Calculated properties

rev-vdW-DF2//r2SCAN+rVV10 gives tricarbonyl(cycloheptatriene)molybdenum adsorbed on a full inhibitor layer of aniline (bound by aniline → C6H6N* + ½ H2; 4.5 per nm²) on bare TiN(100) (1.78 nm² cell) (remark: not checked against measurements) an adsorption energy for molecular (undissociated) adsorption, negative if favourable of -0.44 eV. transition-state theory on optB88-vdW//r2SCAN+rVV10 gives the reaction HfCl4 → HfCl4* (between the inhibitors) at a full inhibitor layer of butyltrihydroxysilane (bound by Si(nBu)(OH)3 → SiC4H11O3* + ½ H2; 5.1 per nm²), less one molecule per cell, on bare ruthenium(0001) (1.57 nm² surface unit cell, gas-phase pressure of 10 Pa) (remark: not checked against measurements; from a constrained structure, not a true saddle; the reference layer relaxed to a lower form; the top may be a constrained point on the way into the layer; with estimated vibrations) a lg(r_net / s⁻¹) per site, competing pathways excluded, T = 150 °C of -5.3, a lg(r_net / s⁻¹) per site, competing pathways excluded, T = 250 °C of -4.3 and a lg(r_net / s⁻¹) per site, competing pathways excluded, T = 350 °C of -3.7. r2SCAN+rVV10 predicts that the reaction C2H3O2* + H2 → AcOH + H* at a full inhibitor layer of acetic acid (bound by AcOH → C2H3O2* + ½ H2; 7.2 per nm²) on bare platinum(111) (slab cell with a surface area of 1.67 nm²) (remark: this method missed its lab check on layers' densities and losses) has a TS energy relative to separated reactants of 0.16 eV, a largest step barrier relative to a minimum on the path of 0.41 eV, an energy of the adsorbed products relative to the separated reactants of -0.57 eV, a reaction energy from the separated reactants to the separated products of 0.07 eV and an energy of desorption of the volatile product of 0.64 eV. transition-state theory on ωB97M-V//r2SCAN+rVV10 predicts that (1,3-cyclohexadiene)(p-cymene)ruthenium adsorbed on hydroxylated monoclinic ZrO2(-111), with 4.5 bridging OH per nm² (1.33 nm² cell, gas at 10 Pa) (remark: not checked against measurements) has a log10(θ) at adsorption-desorption equilibrium for the intact molecule, 250 °C, reactions ignored of -2.7. transition-state theory on r2SCAN+rVV10 gives pentakis(dimethylamido)tantalum adsorbed on disordered RuO2 adlayer on Ru(0001) with surface OH coverage of 3.8 per nm² (model of native RuOx on Ru) (1.57 nm² surface unit cell, gas-phase pressure of 10 Pa) (remark: not checked against measurements; one patch of a glass that a learned potential made) a log10(θ) at adsorption-desorption equilibrium for the intact molecule, 250 °C, reactions ignored of 0.0. transition-state theory on optB88-vdW//r2SCAN+rVV10 predicts that MoCl5 adsorbed on a full inhibitor layer of (dimethylamino)dimethyl(3,3,3-trifluoropropyl)silane (bound by SiMe2(C2H4CF3)(NMe2) → SiC6H13NF3* + CH3*; 1.3 per nm²), less one molecule per cell, on bare tungsten(110) (1.48 nm² surface unit cell, gas-phase pressure of 10 Pa) (remark: not checked against measurements; with estimated vibrations) has a log10(θ) at adsorption-desorption equilibrium for the intact molecule, 400 °C, reactions ignored of 0.0. r2SCAN+rVV10 predicts that MoO2Cl2 adsorbed on a full inhibitor layer of butanethiol (bound by BuSH + F* → C4H9S* + HF; 4.2 per nm²), less one molecule per cell, on non-crystalline HfO2 with an areal fluorine density of 6.7 atoms nm⁻² (slab cell with a surface area of 1.19 nm²) (remark: one patch of a glass that a learned potential made; the slab has a lower form) has a shortest adsorbate–surface O–Hf distance (O of the adsorbate, Hf of the surface) of 2.49 angstrom, a shortest adsorbate–surface Mo–F distance (Mo of the adsorbate, F of the surface) of 2.17 angstrom, a precursor Mo height above the top non-hydrogen atom of the undisturbed layer of -2.7 angstrom and a sum of the Bader net atomic charges over the adsorbed molecule of -0.08 e. optB88-vdW//r2SCAN+rVV10 predicts that MoO2Cl2 adsorbed on a full inhibitor layer of bis(dimethylamino)dimethylsilane (bound by SiMe2(NMe2)2 → SiC4H12N* + C2H6N*; 1.3 per nm²), less one molecule per cell, on bare C54-TiSi2(001) slab (slab cell with a surface area of 1.57 nm²) (remark: not checked against measurements; its electronic state is in doubt; the slab has a lower form) has an adsorption energy for molecular (undissociated) adsorption, negative if favourable of -4.86 eV.